Sr4Mn6MoO16 (strontium manganese molybdenum oxide) in I-43m / PBE+U / maximum atom-resolved spin moment: 3.850 μB
AlB5P6 in P-62m, at 2 GPa / HSE06@PBE / theoretical electronic band gap: 0.57 eV